DFT results

[PBEsol] La2Ir in P-3m1: resistivity at 300 K = 34.7 μΩ cm
[PBEsol] Zr2TiPtSi4 in Pm, at the lattice parameters of Zr2TiNiSi4: resistivity at 300 K = 62.6 μΩ cm
[PBEsol] B3N2As in P3m1, at 6 gigapascals: resistivity at 300 K = 15.8 μΩ cm
[r2SCAN] HfAg2Zn in Fm-3m: resistivity at 300 K = 26.6 μΩ cm